DFT results

DFT-r2SCAN predicts that a Zn atom (bonded to 4 O; 2.83 Å from the defect) at an O vacancy (charge +2; the missing O was bonded to 2 In and 1 Zn; nearest metals In at 2.0 Å, In at 2.1 Å, Zn at 2.8 Å, Zn at 3.5 Å and Ga at 3.6 Å) in InGaZnO₄ with an amorphous structure (remark: such values missed their lab check; a learned potential made the glass; includes a lasting rearrangement of the glass) has a ⁶⁷Zn quadrupole coupling constant (C_Q) of 14.8 MHz and a quadrupolar asymmetry parameter η_Q of 0.85. HSE06 on r2SCAN geometries gives a Zn atom (bonded to 4 O at 1.90 to 2.07 Å) in amorphous oxide with a metal composition of In:Ga:Zn = 1:1:2 (defect-free quenched configuration #6) (remark: such values missed their lab check; a learned potential made the glass) a ⁶⁷Zn quadrupole coupling constant (C_Q) of 20.1 MHz. DFT-r2SCAN gives a Zn atom (bonded to 4 O; 3.04 Å from the defect) at interstitial H (charge -1; as H on metal; nearest metals In at 1.8 Å, In at 2.0 Å, Zn at 3.0 Å, Zn at 3.0 Å and Zn at 3.2 Å) in amorphous In-Ga-Zn oxide (In:Ga:Zn = 1:1:4) (remark: such values missed their lab check; a learned potential made the glass; usually not the lowest form at this charge; includes a lasting rearrangement of the glass) a ⁶⁷Zn quadrupole coupling constant (C_Q) of -9.4 MHz and a quadrupolar asymmetry parameter η_Q of 0.39. LAK on r2SCAN geometries predicts that a Zn atom (bonded to 4 O at 1.94 to 1.98 Å) (the lower in coupling of 2 such) in amorphous indium-zinc oxide (1:5 In:Zn) (defect-free quenched configuration #1) (remark: such values missed their lab check; a learned potential made the glass) has a ⁶⁷Zn quadrupole coupling constant (C_Q) of -11.5 MHz. LAK on r2SCAN geometries gives a Zn atom (bonded to 4 O; 3.93 Å from the defect) at an O vacancy holding one H (charge +1; as H on metal; the missing O was bonded to 4 In; nearest metals In at 2.1 Å, In at 2.2 Å, In at 2.8 Å, Zn at 3.2 Å and In at 3.2 Å) in amorphous In-Zn oxide (In:Zn = 1:1) (remark: such values missed their lab check; a learned potential made the glass; includes a lasting rearrangement of the glass) a ⁶⁷Zn quadrupole coupling constant (C_Q) of 28.2 MHz. DFT-r2SCAN predicts that a Zn atom (bonded to 5 O; 3.27 Å from the defect) at an O vacancy (charge 0; the missing O was bonded to 2 In and 2 Zn; nearest metals In at 1.7 Å, Zn at 2.3 Å, In at 2.5 Å, Zn at 2.6 Å and Zn at 3.1 Å) in amorphous indium-zinc oxide (1:3 In:Zn) (remark: such values missed their lab check; a learned potential made the glass; it may ionize in a larger cell; includes a lasting rearrangement of the glass) has a ⁶⁷Zn quadrupole coupling constant (C_Q) of 23.9 MHz and a quadrupolar asymmetry parameter η_Q of 0.13. LAK on r2SCAN geometries predicts that a Zn atom (bonded to 4 O; 3.36 Å from the defect) at interstitial H (charge +1; as a hydroxyl; nearest metals Zn at 2.6 Å, Zn at 2.6 Å, In at 2.6 Å, Zn at 2.8 Å and Zn at 2.8 Å) in amorphous oxide with a metal composition of In:Ga:Zn = 5:1:6 (remark: such values missed their lab check; a learned potential made the glass; includes a lasting rearrangement of the glass) has a ⁶⁷Zn quadrupole coupling constant (C_Q) of -14.2 MHz. DFT-r2SCAN predicts that a Zn atom (bonded to 4 O; 3.66 Å from the defect) at an O vacancy holding two H (charge +2; as one H on metal and a hydroxyl; the missing O was bonded to 1 In, 1 Ga and 2 Zn; nearest metals In at 1.8 Å, Zn at 2.0 Å, Zn at 2.2 Å, Ga at 2.4 Å and Zn at 3.6 Å) in amorphous oxide with a metal composition of In:Ga:Zn = 2:1:1 (remark: such values missed their lab check; a learned potential made the glass; the sign means little, as η is near 1) has a ⁶⁷Zn quadrupole coupling constant (C_Q) of 15.0 MHz and a quadrupolar asymmetry parameter η_Q of 0.94. r2SCAN with semicore states predicts that a Zn atom (bonded to 4 O at 1.91 to 2.01 Å) in amorphous oxide with a metal composition of In:Ga:Zn = 1:3:6 (defect-free quenched configuration #4) (remark: such values missed their lab check; a learned potential made the glass) has a ⁶⁷Zn quadrupole coupling constant (C_Q) of -18.2 MHz. HSE06 on r2SCAN geometries gives a Zn atom (bonded to 4 O; 3.13 Å from the defect) at interstitial H (charge -1; as a hydroxyl; nearest metals Zn at 2.3 Å, Zn at 2.6 Å, Zn at 2.6 Å, Zn at 2.6 Å and Zn at 2.7 Å) in amorphous indium-zinc oxide (1:2 In:Zn) (remark: such values missed their lab check; a learned potential made the glass; it may ionize in a larger cell; metals trap two of the electrons, and in HSE06 such forms are almost never as stable as charge +1) a ⁶⁷Zn quadrupole coupling constant (C_Q) of 27.9 MHz.